{"formula": "gaseous AuCl(PH3)", "case": "name: chloro(phosphine)gold", "xc": "ωB97M-V//ωB97X-D3(BJ)", "change in cation energy upon geometry optimization from the neutral structure [eV]": -0.06}
{"formula": "gas-phase dissociative electron attachment e⁻ + SiH2(iPr) → SiH2 + iPr⁻", "xc": "r²SCAN-D4//ωB97X-D3(BJ)", "remark": "not checked against measurements", "thermodynamic threshold energy at 0 K [eV]": 2.96}
{"formula": "amorphous Al2O3 with 7.2 OH/nm²", "case": "reaction HBpin → B(pin)* + H* (HBpin = pinacolborane), lateral cell area 1.11 nm², under 10 Pa of gas", "xc": "transition-state theory on ωB97M-V//r²SCAN+rVV10", "remark": "r2SCAN+rVV10 missed its lab check on sticking probabilities; includes a surface proton's move; one patch of a glass that a learned potential made; the slab has a lower form; with estimated vibrations", "base-10 logarithm of the unimolecular rate constant from the adsorbed state in s⁻¹ at 250 °C": 5.0}
{"formula": "neutral Sb atom interacting with a neutral Hf atom in vacuum", "case": "positive sign corresponds to δ+ on Hf, lowest electronic state obtained", "xc": "scalar-relativistic r²SCAN", "net electric dipole at a pair distance of 1.5 Å [D]": 0.58, "net electric dipole at a pair distance of 1.6 Å [D]": 0.50, "net electric dipole at a pair distance of 1.8 Å [D]": 1.91, "net electric dipole at a pair distance of 2 Å [D]": 3.15, "net electric dipole at a pair distance of 2.2 Å [D]": 3.94, "net electric dipole at a pair distance of 2.4 Å [D]": 4.35}
{"formula": "a-InGaZnO4 (low density, 4.75 g/cc)", "case": "In atom (neighbours O at 2.08, 2.12, 2.19, 2.28, 2.37 and 2.37 Å; nearest metal Zn at 3.13 Å; 2.61 Å from the defect) at interstitial H (charge +1; as a hydroxyl; nearest metals In at 2.6 Å, In at 2.6 Å, Zn at 2.8 Å, In at 2.8 Å and Zn at 3.0 Å)", "xc": "DFT (r2SCAN)", "remark": "not checked against measurements; a learned potential made the glass; without the cell's charged background, about 0.2 eV higher per unit of positive charge; with the core hole its sign may differ", "initial-state chemical shift of the In 1s binding energy from its mean in the defect-free film [eV]": 0.56, "initial-state In 1s core-level shift (CLS) from the same atom's binding energy in the pristine structure [eV]": 0.36}
{"formula": "bare NiAl(110) surface", "case": "F atom (bonded to W; F-W 1.88 Å) of intact adsorbed WF6, coverage 1.08 × 10¹⁴ cm⁻²", "xc": "PBEsol ΔSCF on r²SCAN+rVV10 geometries", "remark": "not checked against measurements; partly dissociated, with a bond stretched by over 18%; may be in another magnetic state; at best metastable, as a reacted form is lower", "F 1s BE shift (after adding the work function of the surface without adsorbates, reference: F attached to W in WF6 vapor) [eV]": -4.58}
{"formula": "polar Pca2₁ phase of ZrO2 with 6.25 cat.% Al and 6.25 cat.% Ta", "case": "0 GPa, one Zr28Al2Ta2O64 quasirandom supercell, spatially uniform +P to −P switching, cross-plane oxygen motion through Pbcm", "xc": "r²SCAN+rVV10", "transition-state cell volume normalized per cation site [Å³]": 32.52, "calculated band gap (at the transition state) [eV]": 4.05}
{"formula": "single Fe atom on freestanding pristine monolayer 1H-MoS2", "case": "transition state for permeation through the layer", "xc": "r²SCAN+rVV10", "vertical distance from the sheet midplane [Å]": 0.00, "q_Bader(Fe) [e]": 0.56, "Hirshfeld spin population of Fe, N↑ − N↓ [Bohr magnetons]": 1.72, "M_tot [Bohr magnetons]": 2, "r_min(Fe–Mo) [Å]": 2.23, "r_min(Fe–S) [Å]": 2.37}
{"formula": "the 180° domain wall on (10-10) in wurtzite Ga0.917La0.083N", "case": "the zigzag inversion boundary IDB*, one random arrangement of 216 sites", "xc": "HSE06 on r²SCAN+rVV10 geometries", "remark": "not checked against measurements", "domain wall formation energy per unit area [mJ/m²]": 205, "average domain wall migration barrier per unit area for a one-step advance of a flat wall [mJ/m²]": 535}
{"formula": "the gas-phase reaction B(NEtMe)3 + HF → BF(NEtMe)2 + HNEtMe", "xc": "PBE0-D3(BJ)", "remark": "not checked against measurements; the barrier from the reactants' complex may be much higher", "one-step barrier height in enthalpy at 298 K with respect to the free reactants [kJ/mol]": 44.9, "ΔS_act at 298 K, 1 bar (one step, reactants at infinite separation) [J/(mol K)]": -146}
{"formula": "Al6Re", "sg": "Cmcm", "case": "Re on Al's site, the 8f Al site", "xc": "PBEsol + dilute-defect thermodynamics", "remark": "not checked against measurements", "effective E_f of the defect in stoichiometric material at low T [eV]": 1.75}
{"formula": "iridium", "sg": "No. 225", "case": "F trapped at a vacancy, vacancies in thermal equilibrium, F2 partial pressure of 1 bar, neglecting compound formation", "xc": "r²SCAN+rVV10 on rescaled r²SCAN geometries", "remark": "not checked against measurements", "base-10 logarithm of the solid solubility of fluorine at 100 °C in atoms per matrix atom": -26.8, "base-10 logarithm of the solid solubility of fluorine at 400 °C in atoms per matrix atom": -16.1, "base-10 logarithm of the solid solubility of fluorine at 800 °C in atoms per matrix atom": -11.1}
{"formula": "pre-reactive complex for the protonolysis reaction CuCl + H2O2 → Cu(OOH) + HCl in the gas phase", "case": "2S+1 = 1", "xc": "ωB97X-D3(BJ)", "r_H–Cl (bond formed during the reaction) [Å]": 4.55, "H-Cl Mayer bond order (bond formed by the reaction)": 0.00}
{"formula": "low quartz (silicon dioxide)", "case": "Cu in an interstitial position, N↑ − N↓ equivalent to 1 μB at q = 0 and 0 μB at q = -1, higher-lying local minimum at q = 0", "xc": "hybrid DFT (HSE06)", "remark": "one charge is never the lowest (negative U); from an extrapolated curve; such barriers missed their lab check, and real ones can be far lower", "classical hole trapping barrier from configuration-coordinate potential energy curves, defect charge -1 before capture [eV]": 2.41}
{"formula": "thermal atomic layer deposition of CoAl from Co2(CO)8 followed by AlH(CH3)2 on the mixed Al/Co-terminated CoAl(110) surface", "case": "doses: 10 Pa for 2 s then 100 Pa for 10 s, with 5 s purges", "xc": "a mean-field microkinetic model on r²SCAN+rVV10//rev-vdW-DF2 (worse than guessing on published processes)", "remark": "this model missed its lab check; growth from the precursor alone may be false; the model has no sink for the precursor's carbon, so any that stays limits growth; the slab's lower magnetic state isn't used; unlimited, CVD-like growth from an endless supply of gas, off the film's composition, with solid C favoured", "net number of Al atoms deposited per unit area per cycle at 200 °C [atoms/nm²]": 0.55, "net number of Co atoms deposited per unit area per cycle at 200 °C [atoms/nm²]": 14, "net number of Al atoms deposited per unit area per cycle at 300 °C [atoms/nm²]": 79, "net number of Co atoms deposited per unit area per cycle at 300 °C [atoms/nm²]": 3800, "net number of Al atoms deposited per unit area per cycle at 400 °C [atoms/nm²]": 4200, "net number of Co atoms deposited per unit area per cycle at 400 °C [atoms/nm²]": 42000}
{"formula": "near-interface C dangling bond with three Si back-bonds at SiO2 on both polar faces of 4H-SiC, in model 4", "case": "0.8 Å into the 4H-SiC from interface 2, the C face, (000-1), of 4H-SiC against SiO2, total charge 0, reaction: C• + H2 → C-H + H", "xc": "r²SCAN+rVV10", "remark": "one path at one site in one model; the same calculation in HSE06 missed its lab check", "ΔEIS vs. DB⁰ + H2(g) [eV]": 0.07, "transition-state energy relative to the isolated neutral dangling bond and gas-phase H2 [eV]": 0.48, "energy of the final state with respect to the neutral dangling bond plus free H2 [eV]": 0.17, "reaction energy from isolated reactants to isolated products [eV]": 0.25}
{"formula": "amorphous In-Ga oxide (In:Ga = 1:5)", "case": "Ga atom (bonded to 4 O at 1.86 to 1.91 Å), defect-free, quenched sample 1", "xc": "HSE06 on r²SCAN geometries", "remark": "such values missed their lab check; a learned potential made the glass", "⁷¹Ga quadrupolar coupling constant C_Q [MHz]": 12.7}
{"formula": "free-standing (101)-cut membrane of rutile-structured TiO2 (P42/mnm) comprising 6 cationic layers", "case": "2×1 supercell, 5 H2O adsorbed on each surface per 50 Å² cell", "xc": "PBEsol on r²SCAN+rVV10 geometries", "remark": "not checked against measurements; some molecules are loosely bound and turn easily; sensitive to the arrangement of H", "absolute vacuum-level difference between the two surfaces [eV]": 0.25}
{"formula": "MoI2* + H* → MoI* + HI* on Mo(321)", "xc": "optB88-vdW//rev-vdW-DF2", "remark": "this method puts whole depositions too far uphill", "reaction energy at infinite separation of the adsorbed species [eV]": 2.52}
{"formula": "Ru(0001) with a terrace Br coverage of 1.0 nm⁻²", "case": "etch step *Ru + *Br → RuBr(g) (the Ru is an adatom, and takes Br from the terrace), 1.01 nm² surface cell", "xc": "r²SCAN+rVV10", "remark": "not checked against measurements; a structure isn't fully relaxed", "energy barrier [eV]": 0.43, "reverse activation barrier relative to the adsorbed products [eV]": 0.04}
{"formula": "Ga2O3 (amorphous)", "case": "O atom (bonded to 3 Ga; 2.83 Å from the defect) at interstitial H (charge +1; as a hydroxyl; nearest metals Ga at 2.4 Å, Ga at 2.5 Å, Ga at 2.5 Å, Ga at 2.7 Å and Ga at 2.8 Å)", "xc": "DFT (r2SCAN)", "remark": "not checked against measurements; a learned potential made the glass; without the cell's charged background, about 0.2 eV higher per unit of positive charge; with the core hole its sign may differ", "initial-state chemical shift of the O 1s binding energy from its mean in the defect-free film [eV]": 0.36, "initial-state O 1s core-level shift (CLS) from the same atom's binding energy in the pristine structure [eV]": 0.33}
{"formula": "MgO", "sg": "Fm-3m", "case": "Ce on Mg's site, charge +2, no free-carrier scattering, 1e20 defects/cm³", "xc": "HSE06 (partly with r²SCAN force constants) + T-matrix and Boltzmann transport", "remark": "the same calculation in r2SCAN missed its lab check on dopants that give free carriers; the defect's scattering is probably a little low", "phonon thermal conductivity at 300 K with mean free paths limited to 20 nm by boundary scattering [W/(m·K)]": 14.9, "phonon thermal conductivity at 300 K with mean free paths limited to 100 nm by boundary scattering [W/(m·K)]": 21.6, "phonon thermal conductivity at 300 K with mean free paths limited to 1000 nm by boundary scattering [W/(m·K)]": 28.0}
{"formula": "InGaZnO4 (R3m) containing 3.1×10²¹ cm⁻³ of Zr_Zn defects (25% of Zn sites)", "case": "layered Ga/Zn ordering, periodically repeated neutral impurities, r2SCAN lattice of the pure host crystal, spin-orbit coupling not included", "xc": "HSE06 on r²SCAN geometries", "remark": "not checked against measurements", "zone-folding-corrected Fermi velocity ratio vF(doped)/vF(undoped band)": 1.04, "spectral weight of the unfolded band at the Fermi surface [%]": 89, "Zr-projected weight of the band at EF [%]": 3.5, "Fermi-surface band character from the original atom on the dopant site, before substitution [%]": 2.0}
{"formula": "CH2CH adsorbed on Rh(111) precovered with 6.0 CH3C per nm²", "case": "1.01 nm² cell", "xc": "rev-vdW-DF2", "shortest C–Rh bond length between adsorbate and surface [Å]": 2.05, "C–H bond length in the adsorbate [Å]": 1.10, "length of the C–C bond in the adsorbed state [Å]": 1.47}